Simulation summary

According to r2SCAN+rVV10, K2ReBr4F2 in C2/m, monoclinic has an occupation n_3p per K atom of 6.0, a potassium 3p band centre (filled states only, valence band top at zero) of -12.98 eV, an occupation n_5d per Re atom of 4.9, a rhenium 5d band centre (filled states only, valence band top at zero) of -3.12 eV, an occupation n_4p per Br atom of 5.4 and a bromine 4p band centre (filled states only, valence band top at zero) of -2.64 eV.

According to r²SCAN, TaVRhIr in I-4m2, tetragonal has a Ta 5d PDOS at EF (states/eV/Ta atom) of 0.46, a V 3d PDOS at EF (states/eV/V atom) of 0.97, a Rh 4d PDOS at EF (states/eV/Rh atom) of 0.30 and an Ir 5d PDOS at EF (states/eV/Ir atom) of 0.27.